First-principles data

α-cristobalite SiO2(101) surface with 4.9 single silanol groups per nm², band of the antisymmetric deformation of CH3 bonded to N (8 modes per cell) at the reacting site after the step O-Mo(NMe2)3* → O-MoH(NMe2)2* + MeN=CH2 (earlier: Mo(NMe2)4 binds at O-H and loses NMe2 as HNMe2), 1.6 nm² cell; r2SCAN+rVV10 (remark: such values missed their lab check in r2SCAN+rVV10; the product may have lower forms); intensity-weighted average harmonic wavenumber: 1467 cm^-1; harmonic wavenumber after deuteration (H → D): 1056 cm^-1